Simulation summary

When BCl3 adsorbed on the clean Cu(111) surface (associative (non-dissociative) adsorption at 1.14 nm⁻²) is calculated with r²SCAN+rVV10, the surface deformation energy is 0.09 eV, the distortion energy of the adsorbate, E_dist,ads is 1.70 eV, the adsorbate-slab interaction energy, excluding deformation energies is -2.52 eV, the Ec^nl contribution to E_ads is -0.48 eV, the ΔE_ZPE on adsorption is -0.02 eV and the ω_max of the adsorbate (harmonic) is 631 cm⁻¹. We ran DD-RSH-CAM on a cerium dopant on a zirconium site in tetragonal zirconium dioxide (remark: less sure for a partly filled d or f shell; the carriers may be the host's own; a charge may not be stable; not checked against measurements) and found that its (0/+2) transition level above the valence band is 1.92 eV and its (0/+2) transition level below the conduction band is 4.74 eV. We ran HSE06 (relaxed in HSE06) on the F dopant at the O site of amorphous Ga-Zn-O with cation ratio Ga:Zn = 5:1 (at the oxygen site whose three bonds to gallium measured 1.82, 1.84 and 1.95 Å before defect formation) (remark: a learned potential made the glass; not checked against measurements; one site in one model; may include the glass's own relaxation; the ion has left its site, so it's more like an interstitial near a neutral vacancy) and found that its (−1/+1) transition level below the conduction band is 0.15 eV. We ran transition-state theory on r²SCAN+rVV10 on the reaction O-H* + CoCp2 → O-Co(C5H5)* + CpH (CoCp2 = bis(cyclopentadienyl)cobalt) on amorphous Al2O3 with 7.2 OH per 100 Å² of surface (1.11 nm² periodic slab, gas held at 10 Pa) (remark: this method missed its lab check on sticking probabilities; a spin crossing wasn't calculated; one patch of a glass that a learned potential made; the slab has a lower form) and found that its Arrhenius Ea of the reaction from the adsorbed state at 250 °C is 1.22 eV, its log10 of the attempt frequency for reaction from the adsorbed state in s⁻¹ at 250 °C is 12.6, its log10 k_fwd (k_fwd in s⁻¹, adsorbed reactant) at 250 °C is 0.9, its log10(k_rev/s⁻¹) at 250 °C is 11.1 and its log10 of the reactive sticking probability at 250 °C is -9.0. We ran rev-vdW-DF2 on Ir(C2H4)2/Ir(211) and found that its adsorbate net charge from Bader charge analysis is -0.01 e, its ΔΦ (after minus before adsorption) at one adsorbate per 1.09 nm² is -0.72 eV and its ω_max of the adsorbate (harmonic) is 3096 cm⁻¹. When Pd on Al's site at the antiphase boundary on (111) in Al3Sc (Pm-3m) (with a shift of 1/2[1-10]) is calculated with r²SCAN (VASP), the Bader charge of Pd at the site nearest the fault plane is -1.9 e, the distance from Pd on the site closest to the fault plane to its nearest Al neighbor is 2.745 Å, the Pd off-site displacement (site nearest the fault plane) is 0.07 Å, the Q_Bader(Pd), far from the fault is -1.9 e, the minimum Pd–Al distance far from the fault plane is 2.801 Å and the off-center displacement of Pd far from the fault is 0.00 Å. We ran HSE06+D3(BJ)//r²SCAN+rVV10 on monolayer 1T-PtSe2 (remark: a thin slab's edges, which may be those of its other face) and found that its valence band maximum relative to the vacuum level is -6.08 eV and its conduction band minimum relative to the vacuum level is -4.12 eV. When a C atom (in CO; bonded to O, and to 3 Rh of the surface) of reacted Co(CO)3(NO) (split into C2CoNO3 (on Rh) and CO (on Rh)) on clean Rh(111) (surface concentration Γ = 1.01 nm⁻²) is calculated with r²SCAN ΔSCF on r²SCAN+rVV10 geometries (remark: its lab check passed, but had no case like this; other products may be lower), the BE(C 1s) relative to the Fermi edge with single-line experimental calibration is 285.25 eV. When Zn and Hf co-doped wurtzite AlN (8.33% and 8.33% of cation sites, respectively) (film orientation (0001), -1% biaxial strain, Al40Zn4Hf4N48 simulation cell, one quasi-random structure) is calculated with r²SCAN+rVV10 (remark: not checked against measurements), the a lattice parameter is 3.130 Å and the c-axis lattice parameter is 5.042 Å. We ran B2GP-PLYP-D3(BJ)//ωB97X-D3(BJ) on the gas-phase dissociative ionization e⁻ + ICN → CI⁺ + N + 2 e⁻ (parent molecule: cyanogen iodide) (remark: this method's mean absolute error is over its lab check's limit) and found that its thermodynamic threshold energy at 0 K is 16.78 eV. We ran ωB97M-V//ωB97X-D3(BJ) on the gas-phase dissociation Ru(Me-amd)2(CO)2⁻ → Ru(Me-amd)(CO)2 + Me-amd⁻ (Me-amd: N,N'-dimethylacetamidinato) (remark: not checked against measurements) and found that its E_diss at 0 K is 1.61 eV. When wurtzite ZnO (P63mc) is calculated with HSE06 (partly with r²SCAN force constants) + Boltzmann transport (3- and 4-phonon and isotope scattering) (remark: not checked against measurements), the κL (⊥ c, 300 K) is 53.5 W/(m K) and the c-axis lattice thermal conductivity κL at 300 K is 55.4 W/(m K). Measurements on it find a thermal conductivity of 54 W/(m K) (single crystal, along c, 300 K). We ran r2SCAN meta-GGA on a Zn atom (bonded to 4 O; 3.16 Å from the defect) at interstitial H (charge +1; as a hydroxyl; nearest metals Zn at 2.3 Å, Zn at 2.6 Å, Zn at 2.7 Å, In at 2.8 Å and In at 2.8 Å) in amorphous indium gallium zinc oxide with an atomic ratio of In:Ga:Zn = 4:2:3 (remark: such values missed their lab check; a learned potential made the glass) and found that its zinc-67 quadrupolar coupling C_Q is 21.3 MHz and its ηQ is 0.61. When RuCp2 adsorbed on bare α-quartz SiO2(0001), closed by siloxane bridges (associative (non-dissociative) adsorption at 0.70 nm⁻²) is calculated with RPBE-D3//r²SCAN+rVV10 (remark: not checked against measurements), the adsorbate binding energy Eb (more negative = stronger binding) is -0.49 eV. We ran rev-vdW-DF2 on CH3C(C)C(CH2)CH3 adsorbed on Ru(0001) (remark: this method missed its lab check) and found that its E_form using CH4 gas and H2 gas as references is 3.75 eV. We ran optB88-vdW//rev-vdW-DF2 on the reaction Ta((CH3)3CN)(N(CH3)2)3* → Ta(N(CH3)2)3* + (CH3)3CN* on Al-terminated Al3Ta(110) (remark: this method puts whole depositions too far uphill) and found that its ΔEr (each adsorbed species calculated separately) is -0.12 eV.